DFT results

| Compound | Symmetry | System | Functional | Result |
|---|---|---|---|---|
| (110)-oriented La₄Ir₂Rh surface | C2/m | t_film = 12.2 Å | HSE12s | electron work function 2.61 eV |
| Al₃In₉P₂Sb₁₀ | Cm | - | r²SCAN | hole eff. mass (directional harmonic avg.) 0.086 mₑ; excess enthalpy over a mechanical mixture of Pmm2 In₆PSb₅ and Pmm2 Al₆PSb₅ 1.659 meV per atom |